Simulation summary

amorphous InGaZnO4 cooled from the melt at 3 K/ps, O atom (bonded to 2 In and 1 Ga; to 1 In, 2 Ga and 1 Zn without the defect; 1.65 Å from the defect) at an O vacancy (charge +2; the missing O was bonded to 3 In; nearest metals In at 1.9 Å, In at 2.3 Å, In at 2.3 Å, Ga at 3.0 Å and Ga at 3.5 Å)
functional: r²SCAN
remark: such values missed their lab check; a learned potential made the glass
¹⁷O quadrupolar coupling constant C_Q: 6.01 MHz
asymmetry ηQ of the quadrupole coupling tensor: 0.37